Simulation summary

Compound & Space group & Method & Computed minimum direct energy gap [eV] \\
\hline
Cs$_{2}$PdH$_{2}$ & Pnnm, orthorhombic & PBEsol & 1.816 \\